Simulation summary

PBEsol run on Ga2PdY3Mg3 (P31m), neutral palladium antisite on the gallium site, 27-atom host supercell finished: DOS within ~0.4 eV of EF = 0.764 states/eV per atom
r2SCAN run on NiPtMoMn (Pmmm) (remark: doubtful) finished: DOS within ~0.4 eV of EF = 0.642 states/eV per atom, spin polarisation in the vicinity of the Fermi level = -18.07 %, largest local magnetic moment (spin contribution) = 2.870 μB
r2SCAN run on Sc2Ge3S3Te3 (R3m) finished: DOS within ~0.4 eV of EF = 0.240 states/eV per atom
r²SCAN+rVV10 run on Sc4Rh2CoPd (R-3m), neutral B interstitial, 32-atom cell (remark: doubtful: a missing or small moment may come from starting with too little spin, or none) finished: DOS within ~0.4 eV of EF = 0.572 states/eV per atom
vdW-DF3-opt1 run on Ga2InCa5 (I4/mcm) finished: DOS within ~0.4 eV of EF = 0.838 states/eV per atom
r2SCAN run on Zr3Si2Ge (C2/c) finished: DOS within ~0.4 eV of EF = 0.334 states/eV per atom, excess enthalpy over a mechanical mixture of Cmcm ZrSi and Cmcm ZrGe = 7.482 meV per atom
TM run on Cd3MgTe4 (Pm-3m) finished: DOS within ~0.4 eV of EF = 0.391 states/eV per atom, excess enthalpy over a mechanical mixture of Fm-3m CdTe and Fm-3m MgTe = 6.109 meV per atom
r2SCAN run on Pd12Ca (P6/mmm) finished: DOS within ~0.4 eV of EF = 1.307 states/eV per atom